Calculated properties

non-crystalline In–Ga–Zn oxide with [In]:[Ga]:[Zn] = 2:1:1, O atom (neighbours Zn at 1.99 Å (which has 4 O), Zn at 2.02 Å (5 O), Zn at 2.06 Å (4 O), In at 2.22 Å (6 O)), no defects, quench #6, broadening = 1 eV, energy calibrated to expt. ZnO peak | r2SCAN with half a core hole (remark: not checked against measurements; a learned potential made the glass) | cross section at the 1st of 3 maxima in the O K-edge NEXAFS spectrum 1.65 Mb | oxygen K-edge photoabsorption cross section at peak 2 of 3 0.98 Mb | σ_peak (O K-edge XAS, peak 3 of 3) 0.51 Mb
amorphous In-Zn oxide (In:Zn = 2:1), O atom (neighbours Zn at 1.90 Å (which has 4 O), In at 2.18 Å (5 O), In at 2.22 Å (6 O), In at 2.40 Å (6 O)), defect-free, quenched sample 7, 1 eV broadening, energy scale calibrated to ZnO's measured peak | LAK with a full core hole on r2SCAN geometries (remark: not checked against measurements; a learned potential made the glass) | cross section at the 1st of 4 maxima in the O K-edge NEXAFS spectrum 0.97 Mb | oxygen K-edge photoabsorption cross section at peak 2 of 4 0.83 Mb | σ_peak (O K-edge XAS, peak 3 of 4) 0.44 Mb | O K-edge absorption cross section at the 4th of 4 peaks 0.35 Mb
amorphous In-Ga-Zn oxide (In:Ga:Zn = 1:1:2), O atom (of a hydroxyl; neighbours Zn at 2.05 Å (which has 5 O), Zn at 2.06 Å (4 O), In at 2.37 Å (5 O); H at 0.966 Å; 0.97 Å from the defect) at interstitial H (charge +1; as a hydroxyl; nearest metals Zn at 2.5 Å, Zn at 2.6 Å, In at 2.8 Å, Zn at 2.8 Å and Zn at 2.9 Å), 1 eV broadening, energy scale calibrated to ZnO's measured peak | LAK with a full core hole on r2SCAN geometries (remark: not checked against measurements; a learned potential made the glass) | cross section at the 1st of 3 maxima in the O K-edge NEXAFS spectrum 0.99 Mb | oxygen K-edge photoabsorption cross section at peak 2 of 3 0.99 Mb | σ_peak (O K-edge XAS, peak 3 of 3) 0.36 Mb
a-GaZnO (Ga:Zn = 1:1), O atom (neighbours Ga at 1.83 Å (which has 4 O), Ga at 1.86 Å (4 O), Zn at 1.91 Å (4 O)), no defects, quench #7, broadening = 1 eV, energy calibrated to expt. ZnO peak | r2SCAN with half a core hole (remark: not checked against measurements; a learned potential made the glass) | cross section at the 1st of 2 maxima in the O K-edge NEXAFS spectrum 1.47 Mb | oxygen K-edge photoabsorption cross section at peak 2 of 2 0.51 Mb
amorphous Ga-Zn oxide (Ga:Zn = 1:5), O atom (neighbours Zn at 1.96 Å (which has 4 O), Zn at 1.96 Å (4 O), Zn at 2.01 Å (4 O), Zn at 2.02 Å (4 O)), defect-free, quenched sample 7, 1 eV broadening, energy scale calibrated to ZnO's measured peak | LAK with a full core hole on r2SCAN geometries (remark: not checked against measurements; a learned potential made the glass) | cross section at the 1st of 3 maxima in the O K-edge NEXAFS spectrum 0.86 Mb | oxygen K-edge photoabsorption cross section at peak 2 of 3 0.84 Mb | σ_peak (O K-edge XAS, peak 3 of 3) 0.48 Mb
amorphous In-Ga oxide (In:Ga = 1:2), mean spectrum of 8 random O atoms, defect-free, quenched sample 1, 1 eV broadening, energy scale calibrated to ZnO's measured peak | r2SCAN with half a core hole (remark: not checked against measurements; a learned potential made the glass) | cross section at the 1st of 2 maxima in the O K-edge NEXAFS spectrum 0.97 Mb | oxygen K-edge photoabsorption cross section at peak 2 of 2 0.90 Mb
non-crystalline In–Ga–Zn oxide with [In]:[Ga]:[Zn] = 2:3:1, O atom (neighbours Ga at 1.82 Å (which has 4 O), In at 2.05 Å (5 O), In at 2.15 Å (6 O); 1.91 Å from the defect) at an O vacancy (charge +2; the missing O was bonded to 2 In, 1 Ga and 1 Zn; nearest metals In at 2.3 Å, In at 2.6 Å, Zn at 2.7 Å, Ga at 2.7 Å and In at 3.4 Å), spectral broadening 1 eV, measured ZnO peak used as the energy calibration standard | LAK with a full core hole on r2SCAN geometries (remark: not checked against measurements; a learned potential made the glass) | cross section at the 1st of 4 maxima in the O K-edge NEXAFS spectrum 1.00 Mb | oxygen K-edge photoabsorption cross section at peak 2 of 4 0.94 Mb | σ_peak (O K-edge XAS, peak 3 of 4) 0.56 Mb | O K-edge absorption cross section at the 4th of 4 peaks 0.43 Mb
non-crystalline In–Ga–Zn oxide with [In]:[Ga]:[Zn] = 3:2:1, O atom (neighbours Ga at 1.82 Å (which has 4 O), In at 2.13 Å (6 O), In at 2.19 Å (6 O); 3.36 Å from the defect) at an O vacancy (charge +2; the missing O was bonded to 1 In and 2 Ga; nearest metals In at 2.3 Å, Ga at 2.3 Å, Ga at 2.4 Å, In at 2.9 Å and In at 3.4 Å), spectral broadening 1 eV, measured ZnO peak used as the energy calibration standard | LAK with a full core hole on r2SCAN geometries (remark: not checked against measurements; a learned potential made the glass; includes a lasting rearrangement of the glass) | cross section at the 1st of 5 maxima in the O K-edge NEXAFS spectrum 0.96 Mb | oxygen K-edge photoabsorption cross section at peak 2 of 5 0.96 Mb | σ_peak (O K-edge XAS, peak 3 of 5) 0.76 Mb | O K-edge absorption cross section at the 4th of 5 peaks 0.40 Mb | O K-edge absorption cross section at the 5th of 5 peaks 0.36 Mb